Calculated properties

Task: estimate the DFT-PBE result for CeB3 [P2/m, No. 10].
Answer: density 6.19 g/cm³, energy above competing phases 152 meV/atom, cohesive energy 6.22 eV/atom and states at Fermi level 0.68 per eV per atom